First-principles data

bare (111)-oriented copper surface, surface Cu atom (bonded to 9 Cu, and to P of the adsorbate; 0.1 Å above the adsorbate-free surface's top heavy atom) beside reacted PCl3 (split into P (on Cu) and 3 × Cl (on Cu)), adsorption density 1.14 nm⁻²
functional: r²SCAN on r²SCAN+rVV10 geometries
remark: other products may be lower
net Bader charge of the copper atom in the ground state: 0.07 e
Bader charge on Cu in the core-hole state, including the charge of the hole: 0.56 e

cubic CHf (space group Fm-3m), vacancy-mediated Cu diffusion, replacing hafnium, with a hafnium-site vacancy as its partner
functional: DFT (r2SCAN)
Q_Bader(Cu), lowest-energy state: 0.37 e
magnetic moment of Cu in the lowest-energy state: 0.0 μ_B
relaxation volume in the lowest-energy state: -6.1 Å3
d_min(Cu-C) in the lowest-energy configuration: 2.14 Å

single Cu atom on unsupported monolayer hexagonal BN with a six-atom ring hole passivated by 6 H, one per rim atom, at its adsorption site
functional: r²SCAN+rVV10
QTAIM charge of Cu: 0.06 e
Hirshfeld moment on Cu: 0.72 μ_B
total spin magnetic moment: 1 μ_B
shortest Cu-H distance: 1.75 Å
shortest Cu-B distance: 2.15 Å

cubic CNb (space group Fm-3m), vacancy-mediated Cu diffusion, replacing carbon, with a carbon-site vacancy as its partner
functional: DFT (r2SCAN)
Bader charge on Cu at the saddle point: -0.73 e
μ(Cu) at the transition state: 0.0 μ_B
relaxation volume at the saddle point: 12.6 Å3
shortest Cu-C interatomic distance at the saddle point: 2.01 Å
shortest Cu-Nb interatomic distance at the saddle point: 2.40 Å

Cu on Ta's site in amorphous Ta2N, mean over sites
functional: DFT (r2SCAN)
remark: a learned potential made the glass
QTAIM charge of Cu: -0.02 e
QTAIM atomic volume of Cu: 13.0 Å3
m_Cu: 0.0 μ_B
first-neighbour distance of the Cu atom: 2.06 Å

orthorhombic CMo2 (space group Pbcn), diffusion of interstitial Cu, axes a < c < b
functional: DFT (r2SCAN)
Bader charge on Cu at the saddle point: -0.30 e
μ(Cu) at the transition state: 0.0 μ_B
relaxation volume at the saddle point: 13.7 Å3
shortest Cu-Mo interatomic distance at the saddle point: 2.18 Å
shortest Cu-C interatomic distance at the saddle point: 2.67 Å

Cu adatom on freestanding pristine 1H-MoS2 monolayer, biaxially stretched by 2%, at its adsorption site
functional: r²SCAN+rVV10
QTAIM charge of Cu: 0.58 e
shortest Cu-S distance: 2.22 Å
shortest Cu-Mo distance: 2.65 Å

interstitial Cu in amorphous Hf2Si2O5N2, net charge 0, mean of the cells
functional: DFT (r2SCAN)
remark: a learned potential made the glass; charge or spin leaves the guest in some cells
Cu Bader charge, initial configuration of migration: 0.45 e
M_tot at the migration IS: 1 μ_B
nearest-neighbour distance of Cu in the initial state of migration: 1.92 Å
distortion energy of the amorphous matrix in the initial state of migration: 1.18 eV